crystal	symmetry	system	functional	remark	result
monoclinic GaAl3P3As	Pm	-	DFT-PBEsol	-	transverse speed of sound in a polycrystal 3.799 km/s; elastic Debye temperature 456.2 K
rhombohedral TiNbMo3	R3m	-	DFT-HSE06	-	density of states within about 0.2 eV of the Fermi level 0.521 states/eV per atom
A15 V3Ge	Pm-3n	-1.5% uniaxial strain along [001]	DFT-r2SCAN	-	density of states within about 0.2 eV of the Fermi level 1.332 states/eV per atom; energy relative to the unstrained cell 0.925 meV/atom; uniaxial stress, positive in tension -2.675 GPa
trigonal Ba2SrAs2	P-3m1	-	PET-MAD-S 1.6 (machine-learned potential)	-	volume 36.7 Å³ per atom
monoclinic Na2YSbTe4	P2/m	-	DD-r²SCANH	-	theoretical smallest direct gap 1.883 eV
hexagonal HfZr2	P6/mmm	-	DFT-r2SCAN	-	lowest optical phonon at the zone centre (negative if imaginary) 105.9 cm⁻¹
monoclinic Cu2CdGeSeTe3	Cm	(001) plane strained biaxially by -1.5%	DFT-r2SCAN	without LO-TO splitting	top optical phonon 237 cm⁻¹
rhombohedral In3BP3As	R3m	-	r²SCAN+D3(BJ)-ATM	-	volume 22.7 Å³ per atom